Formula; Space group; Functional; Maximum magnetic moment on an individual atom [μB]; Saturation magnetization [T]
Co1 Ni1 O4 Y1; P-1; r²SCAN+U; 2.98; 0.15